Simulation summary

With DFT (PBEsol), we obtain for CuAu-ordered InGaSb2 [P-4m2] (-1% uniaxial strain along [110]) a lowest optical phonon at the zone centre (negative if imaginary) of 41.19 cm⁻¹. Calculations on ordered Sn₀.₆Ge₀.₃Si₀.₁ [R3m] with PBE+SOC (remark: doubtful: it includes the strain energy of another functional's geometry) yield a formation energy of 0.1 eV/atom. Calculations on cubic indium germanate (-0.5% isotropic strain within the (110) plane) with r2SCAN meta-GGA (remark: doubtful) yield a hole mass (harmonic mean over directions) of 1.827 m_e. Calculations on YScO3 [P63/mmc] (+1.5% biaxial strain in the (0001) plane) with PET-OMat-S+D3(BJ) (machine-learned potential) yield an energy relative to the unstrained cell of 5.122 meV/atom and a mean in-plane stress, positive in tension of 3.925 GPa. With PET-MAD-S 1.6 (machine-learned potential), we obtain for Ge₅Si [Imm2] (ε_[100] = -2%, uniaxial) a volume of 22 Å³/atom. Calculations on a sheet of GeSe (-1% biaxial strain in its plane) with DFT (PBEsol) yield a lowest optical phonon at the zone centre (negative if imaginary) of 73.22 cm⁻¹. With DFT (PBE), we obtain for ordered Na₀.₅Li₀.₅TaO₃ [R3] an electron effective mass of 0.81 m_e. Calculations on C₅Hf₃Nb₂ [R3̄m] (at p = 10 GPa) with r2SCAN meta-GGA yield a volume of 12 Å³/atom.